{"formula": "gaseous Si(O)Me", "case": "name: methyloxosilicon", "xc": "binary-encounter-Bethe (BEB) theory on G0W0 levels//ωB97X-D3(BJ)", "remark": "not checked against measurements", "rate coefficient for ionization by electron impact (Maxwell–Boltzmann distribution, k_BT_e = 2 eV) [m³/s]": 2e-16, "rate coefficient for ionization by electron impact (Maxwell–Boltzmann distribution, k_BT_e = 3 eV) [m³/s]": 1.6e-15, "rate coefficient for ionization by electron impact (Maxwell–Boltzmann distribution, k_BT_e = 5 eV) [m³/s]": 1.1e-14, "rate coefficient for ionization by electron impact (Maxwell–Boltzmann distribution, k_BT_e = 10 eV) [m³/s]": 5.6e-14}
{"formula": "gaseous NbPhCl4", "case": "name: tetrachloro(phenyl)niobium", "xc": "binary-encounter-Bethe (BEB) theory on G0W0 levels//ωB97X-D3(BJ)", "remark": "not checked against measurements", "rate coefficient for ionization by electron impact (Maxwell–Boltzmann distribution, k_BT_e = 2 eV) [m³/s]": 8.1e-16, "rate coefficient for ionization by electron impact (Maxwell–Boltzmann distribution, k_BT_e = 3 eV) [m³/s]": 6.9e-15, "rate coefficient for ionization by electron impact (Maxwell–Boltzmann distribution, k_BT_e = 5 eV) [m³/s]": 4.5e-14, "rate coefficient for ionization by electron impact (Maxwell–Boltzmann distribution, k_BT_e = 10 eV) [m³/s]": 2.3e-13}
{"formula": "gaseous Ni(OH)(acac)", "case": "name: (acetylacetonato)(hydroxo)nickel", "xc": "binary-encounter-Bethe (BEB) theory on G0W0 levels//ωB97X-D3(BJ)", "remark": "not checked against measurements", "rate coefficient for ionization by electron impact (Maxwell–Boltzmann distribution, k_BT_e = 2 eV) [m³/s]": 4.2e-16, "rate coefficient for ionization by electron impact (Maxwell–Boltzmann distribution, k_BT_e = 3 eV) [m³/s]": 3.4e-15, "rate coefficient for ionization by electron impact (Maxwell–Boltzmann distribution, k_BT_e = 5 eV) [m³/s]": 2.3e-14, "rate coefficient for ionization by electron impact (Maxwell–Boltzmann distribution, k_BT_e = 10 eV) [m³/s]": 1.2e-13}
{"formula": "gaseous Ni(CO)3(NMe3)", "case": "name: tricarbonyl(trimethylamine)nickel", "xc": "binary-encounter-Bethe (BEB) theory on G0W0 levels//ωB97X-D3(BJ)", "remark": "not checked against measurements", "rate coefficient for ionization by electron impact (Maxwell–Boltzmann distribution, k_BT_e = 2 eV) [m³/s]": 8.4e-16, "rate coefficient for ionization by electron impact (Maxwell–Boltzmann distribution, k_BT_e = 3 eV) [m³/s]": 5e-15, "rate coefficient for ionization by electron impact (Maxwell–Boltzmann distribution, k_BT_e = 5 eV) [m³/s]": 2.9e-14, "rate coefficient for ionization by electron impact (Maxwell–Boltzmann distribution, k_BT_e = 10 eV) [m³/s]": 1.5e-13}
{"formula": "gaseous SbH2(OSiMe3)", "case": "name: dihydrido(trimethylsiloxo)antimony", "xc": "binary-encounter-Bethe (BEB) theory on G0W0 levels//ωB97X-D3(BJ)", "remark": "not checked against measurements", "rate coefficient for ionization by electron impact (Maxwell–Boltzmann distribution, k_BT_e = 2 eV) [m³/s]": 4.9e-16, "rate coefficient for ionization by electron impact (Maxwell–Boltzmann distribution, k_BT_e = 3 eV) [m³/s]": 4.2e-15, "rate coefficient for ionization by electron impact (Maxwell–Boltzmann distribution, k_BT_e = 5 eV) [m³/s]": 2.8e-14, "rate coefficient for ionization by electron impact (Maxwell–Boltzmann distribution, k_BT_e = 10 eV) [m³/s]": 1.4e-13}
{"formula": "gaseous GaCl3(NHMe2)", "case": "name: trichloro(dimethylamine)gallium", "xc": "binary-encounter-Bethe (BEB) theory on G0W0 levels//ωB97X-D3(BJ)", "remark": "not checked against measurements", "rate coefficient for ionization by electron impact (Maxwell–Boltzmann distribution, k_BT_e = 2 eV) [m³/s]": 3.9e-16, "rate coefficient for ionization by electron impact (Maxwell–Boltzmann distribution, k_BT_e = 3 eV) [m³/s]": 3.7e-15, "rate coefficient for ionization by electron impact (Maxwell–Boltzmann distribution, k_BT_e = 5 eV) [m³/s]": 2.7e-14, "rate coefficient for ionization by electron impact (Maxwell–Boltzmann distribution, k_BT_e = 10 eV) [m³/s]": 1.4e-13}
{"formula": "gaseous TeEt2", "case": "name: diethyltellurium", "xc": "binary-encounter-Bethe (BEB) theory on G0W0 levels//ωB97X-D3(BJ)", "remark": "not checked against measurements", "rate coefficient for ionization by electron impact (Maxwell–Boltzmann distribution, k_BT_e = 2 eV) [m³/s]": 1.2e-15, "rate coefficient for ionization by electron impact (Maxwell–Boltzmann distribution, k_BT_e = 3 eV) [m³/s]": 7e-15, "rate coefficient for ionization by electron impact (Maxwell–Boltzmann distribution, k_BT_e = 5 eV) [m³/s]": 3.5e-14, "rate coefficient for ionization by electron impact (Maxwell–Boltzmann distribution, k_BT_e = 10 eV) [m³/s]": 1.5e-13}
{"formula": "gaseous GeH2(vinyl)", "case": "name: dihydrido(vinyl)germanium", "xc": "binary-encounter-Bethe (BEB) theory on G0W0 levels//ωB97X-D3(BJ)", "remark": "not checked against measurements", "rate coefficient for ionization by electron impact (Maxwell–Boltzmann distribution, k_BT_e = 2 eV) [m³/s]": 5e-16, "rate coefficient for ionization by electron impact (Maxwell–Boltzmann distribution, k_BT_e = 3 eV) [m³/s]": 3.2e-15, "rate coefficient for ionization by electron impact (Maxwell–Boltzmann distribution, k_BT_e = 5 eV) [m³/s]": 1.8e-14, "rate coefficient for ionization by electron impact (Maxwell–Boltzmann distribution, k_BT_e = 10 eV) [m³/s]": 8e-14}
{"formula": "gaseous TaCl2(NH2)", "case": "name: amidodichlorotantalum", "xc": "binary-encounter-Bethe (BEB) theory on G0W0 levels//ωB97X-D3(BJ)", "remark": "not checked against measurements; a ground state's spin is unsure; spin-contaminated", "rate coefficient for ionization by electron impact (Maxwell–Boltzmann distribution, k_BT_e = 2 eV) [m³/s]": 9.8e-16, "rate coefficient for ionization by electron impact (Maxwell–Boltzmann distribution, k_BT_e = 3 eV) [m³/s]": 5.5e-15, "rate coefficient for ionization by electron impact (Maxwell–Boltzmann distribution, k_BT_e = 5 eV) [m³/s]": 2.8e-14, "rate coefficient for ionization by electron impact (Maxwell–Boltzmann distribution, k_BT_e = 10 eV) [m³/s]": 1.2e-13}
{"formula": "gaseous Sc(NCO)3", "case": "name: tris(isocyanato)scandium", "xc": "binary-encounter-Bethe (BEB) theory on G0W0 levels//ωB97X-D3(BJ)", "remark": "not checked against measurements", "rate coefficient for ionization by electron impact (Maxwell–Boltzmann distribution, k_BT_e = 2 eV) [m³/s]": 2.3e-16, "rate coefficient for ionization by electron impact (Maxwell–Boltzmann distribution, k_BT_e = 3 eV) [m³/s]": 2.2e-15, "rate coefficient for ionization by electron impact (Maxwell–Boltzmann distribution, k_BT_e = 5 eV) [m³/s]": 1.7e-14, "rate coefficient for ionization by electron impact (Maxwell–Boltzmann distribution, k_BT_e = 10 eV) [m³/s]": 9.9e-14}
{"formula": "gaseous Hf(NMe2)3(OH)", "case": "name: tris(dimethylamido)(hydroxo)hafnium", "xc": "binary-encounter-Bethe (BEB) theory on Hartree-Fock orbitals with an ωB97M-V threshold", "remark": "not checked against measurements", "rate coefficient for ionization by electron impact (Maxwell–Boltzmann distribution, k_BT_e = 2 eV) [m³/s]": 1.2e-15, "rate coefficient for ionization by electron impact (Maxwell–Boltzmann distribution, k_BT_e = 3 eV) [m³/s]": 7.6e-15}
{"formula": "gaseous Mo(CO)4(N2)", "case": "name: tetracarbonyl(dinitrogen)molybdenum", "xc": "binary-encounter-Bethe (BEB) theory on G0W0 levels//ωB97X-D3(BJ)", "remark": "not checked against measurements", "rate coefficient for ionization by electron impact (Maxwell–Boltzmann distribution, k_BT_e = 2 eV) [m³/s]": 1e-15, "rate coefficient for ionization by electron impact (Maxwell–Boltzmann distribution, k_BT_e = 3 eV) [m³/s]": 5.9e-15, "rate coefficient for ionization by electron impact (Maxwell–Boltzmann distribution, k_BT_e = 5 eV) [m³/s]": 3e-14, "rate coefficient for ionization by electron impact (Maxwell–Boltzmann distribution, k_BT_e = 10 eV) [m³/s]": 1.4e-13}
{"formula": "gaseous NMe2", "case": "name: dimethylaminyl radical", "xc": "binary-encounter-Bethe (BEB) theory on G0W0 levels//ωB97X-D3(BJ)", "remark": "not checked against measurements", "rate coefficient for ionization by electron impact (Maxwell–Boltzmann distribution, k_BT_e = 2 eV) [m³/s]": 1.6e-16, "rate coefficient for ionization by electron impact (Maxwell–Boltzmann distribution, k_BT_e = 3 eV) [m³/s]": 1.4e-15, "rate coefficient for ionization by electron impact (Maxwell–Boltzmann distribution, k_BT_e = 5 eV) [m³/s]": 9.5e-15, "rate coefficient for ionization by electron impact (Maxwell–Boltzmann distribution, k_BT_e = 10 eV) [m³/s]": 5.3e-14}
{"formula": "gaseous SnMeCl", "case": "name: chloro(methyl)tin", "xc": "binary-encounter-Bethe (BEB) theory on G0W0 levels//ωB97X-D3(BJ)", "remark": "not checked against measurements", "rate coefficient for ionization by electron impact (Maxwell–Boltzmann distribution, k_BT_e = 2 eV) [m³/s]": 5e-16, "rate coefficient for ionization by electron impact (Maxwell–Boltzmann distribution, k_BT_e = 3 eV) [m³/s]": 3.6e-15, "rate coefficient for ionization by electron impact (Maxwell–Boltzmann distribution, k_BT_e = 5 eV) [m³/s]": 2.1e-14, "rate coefficient for ionization by electron impact (Maxwell–Boltzmann distribution, k_BT_e = 10 eV) [m³/s]": 9.5e-14}
{"formula": "gaseous AlEt3", "case": "name: triethylaluminium", "xc": "binary-encounter-Bethe (BEB) theory on G0W0 levels//ωB97X-D3(BJ)", "remark": "not checked against measurements", "rate coefficient for ionization by electron impact (Maxwell–Boltzmann distribution, k_BT_e = 2 eV) [m³/s]": 5.8e-16, "rate coefficient for ionization by electron impact (Maxwell–Boltzmann distribution, k_BT_e = 3 eV) [m³/s]": 4.7e-15, "rate coefficient for ionization by electron impact (Maxwell–Boltzmann distribution, k_BT_e = 5 eV) [m³/s]": 3.1e-14, "rate coefficient for ionization by electron impact (Maxwell–Boltzmann distribution, k_BT_e = 10 eV) [m³/s]": 1.6e-13}
{"formula": "gaseous SiMe2(nPr)", "case": "name: dimethyl(propyl)silicon", "xc": "binary-encounter-Bethe (BEB) theory on G0W0 levels//ωB97X-D3(BJ)", "remark": "not checked against measurements", "rate coefficient for ionization by electron impact (Maxwell–Boltzmann distribution, k_BT_e = 2 eV) [m³/s]": 7.5e-16, "rate coefficient for ionization by electron impact (Maxwell–Boltzmann distribution, k_BT_e = 3 eV) [m³/s]": 4.9e-15, "rate coefficient for ionization by electron impact (Maxwell–Boltzmann distribution, k_BT_e = 5 eV) [m³/s]": 2.9e-14, "rate coefficient for ionization by electron impact (Maxwell–Boltzmann distribution, k_BT_e = 10 eV) [m³/s]": 1.4e-13}
{"formula": "gaseous Ni(OH)(iPr-amd)", "case": "name: (N,N'-diisopropylacetamidinato)(hydroxo)nickel", "xc": "binary-encounter-Bethe (BEB) theory on Hartree-Fock orbitals with an ωB97M-V threshold", "remark": "not checked against measurements", "rate coefficient for ionization by electron impact (Maxwell–Boltzmann distribution, k_BT_e = 2 eV) [m³/s]": 6.9e-16, "rate coefficient for ionization by electron impact (Maxwell–Boltzmann distribution, k_BT_e = 3 eV) [m³/s]": 4.8e-15, "rate coefficient for ionization by electron impact (Maxwell–Boltzmann distribution, k_BT_e = 5 eV) [m³/s]": 3.1e-14, "rate coefficient for ionization by electron impact (Maxwell–Boltzmann distribution, k_BT_e = 10 eV) [m³/s]": 1.7e-13}
{"formula": "gaseous Si(OH)2(OMe)2", "case": "name: dihydroxydimethoxysilane", "xc": "binary-encounter-Bethe (BEB) theory on G0W0 levels//ωB97X-D3(BJ)", "remark": "not checked against measurements", "rate coefficient for ionization by electron impact (Maxwell–Boltzmann distribution, k_BT_e = 2 eV) [m³/s]": 1.8e-16, "rate coefficient for ionization by electron impact (Maxwell–Boltzmann distribution, k_BT_e = 3 eV) [m³/s]": 1.9e-15, "rate coefficient for ionization by electron impact (Maxwell–Boltzmann distribution, k_BT_e = 5 eV) [m³/s]": 1.5e-14, "rate coefficient for ionization by electron impact (Maxwell–Boltzmann distribution, k_BT_e = 10 eV) [m³/s]": 9.2e-14}
{"formula": "gaseous IrCp(CO)(PF3)", "case": "name: carbonyl(cyclopentadienyl)(trifluorophosphine)iridium", "xc": "binary-encounter-Bethe (BEB) theory on G0W0 levels//ωB97X-D3(BJ)", "remark": "not checked against measurements", "rate coefficient for ionization by electron impact (Maxwell–Boltzmann distribution, k_BT_e = 2 eV) [m³/s]": 1.1e-15, "rate coefficient for ionization by electron impact (Maxwell–Boltzmann distribution, k_BT_e = 3 eV) [m³/s]": 6.9e-15, "rate coefficient for ionization by electron impact (Maxwell–Boltzmann distribution, k_BT_e = 5 eV) [m³/s]": 3.8e-14, "rate coefficient for ionization by electron impact (Maxwell–Boltzmann distribution, k_BT_e = 10 eV) [m³/s]": 1.8e-13}
{"formula": "gaseous CoH(cod)", "case": "name: (1,5-cyclooctadiene)hydridocobalt", "xc": "binary-encounter-Bethe (BEB) theory on Hartree-Fock orbitals with an ωB97M-V threshold", "remark": "not checked against measurements; a ground state's spin is unsure", "rate coefficient for ionization by electron impact (Maxwell–Boltzmann distribution, k_BT_e = 2 eV) [m³/s]": 1e-15, "rate coefficient for ionization by electron impact (Maxwell–Boltzmann distribution, k_BT_e = 3 eV) [m³/s]": 5.8e-15, "rate coefficient for ionization by electron impact (Maxwell–Boltzmann distribution, k_BT_e = 5 eV) [m³/s]": 3.1e-14, "rate coefficient for ionization by electron impact (Maxwell–Boltzmann distribution, k_BT_e = 10 eV) [m³/s]": 1.5e-13}
{"formula": "gaseous BH2(NiPr2)", "case": "name: (diisopropylamino)borane", "xc": "binary-encounter-Bethe (BEB) theory on Hartree-Fock orbitals with an ωB97M-V threshold", "remark": "not checked against measurements", "rate coefficient for ionization by electron impact (Maxwell–Boltzmann distribution, k_BT_e = 2 eV) [m³/s]": 3.2e-16, "rate coefficient for ionization by electron impact (Maxwell–Boltzmann distribution, k_BT_e = 3 eV) [m³/s]": 2.9e-15, "rate coefficient for ionization by electron impact (Maxwell–Boltzmann distribution, k_BT_e = 5 eV) [m³/s]": 2.1e-14, "rate coefficient for ionization by electron impact (Maxwell–Boltzmann distribution, k_BT_e = 10 eV) [m³/s]": 1.3e-13}
{"formula": "gaseous Pt(CO)3(PMe3)", "case": "name: tricarbonyl(trimethylphosphine)platinum", "xc": "binary-encounter-Bethe (BEB) theory on G0W0 levels//ωB97X-D3(BJ)", "remark": "not checked against measurements", "rate coefficient for ionization by electron impact (Maxwell–Boltzmann distribution, k_BT_e = 2 eV) [m³/s]": 1.2e-15, "rate coefficient for ionization by electron impact (Maxwell–Boltzmann distribution, k_BT_e = 3 eV) [m³/s]": 7.6e-15, "rate coefficient for ionization by electron impact (Maxwell–Boltzmann distribution, k_BT_e = 5 eV) [m³/s]": 4.2e-14, "rate coefficient for ionization by electron impact (Maxwell–Boltzmann distribution, k_BT_e = 10 eV) [m³/s]": 2.1e-13}
{"formula": "gaseous Cu(O2CH)2", "case": "name: bis(formato)copper", "xc": "binary-encounter-Bethe (BEB) theory on G0W0 levels//ωB97X-D3(BJ)", "remark": "not checked against measurements", "rate coefficient for ionization by electron impact (Maxwell–Boltzmann distribution, k_BT_e = 2 eV) [m³/s]": 1.2e-16, "rate coefficient for ionization by electron impact (Maxwell–Boltzmann distribution, k_BT_e = 3 eV) [m³/s]": 1.3e-15, "rate coefficient for ionization by electron impact (Maxwell–Boltzmann distribution, k_BT_e = 5 eV) [m³/s]": 1.1e-14, "rate coefficient for ionization by electron impact (Maxwell–Boltzmann distribution, k_BT_e = 10 eV) [m³/s]": 6.7e-14}
{"formula": "gaseous TeI3", "case": "name: tellurium triiodide", "xc": "binary-encounter-Bethe (BEB) theory on G0W0 levels//ωB97X-D3(BJ)", "remark": "not checked against measurements", "rate coefficient for ionization by electron impact (Maxwell–Boltzmann distribution, k_BT_e = 2 eV) [m³/s]": 1.6e-15, "rate coefficient for ionization by electron impact (Maxwell–Boltzmann distribution, k_BT_e = 3 eV) [m³/s]": 1e-14, "rate coefficient for ionization by electron impact (Maxwell–Boltzmann distribution, k_BT_e = 5 eV) [m³/s]": 5.4e-14, "rate coefficient for ionization by electron impact (Maxwell–Boltzmann distribution, k_BT_e = 10 eV) [m³/s]": 2.2e-13}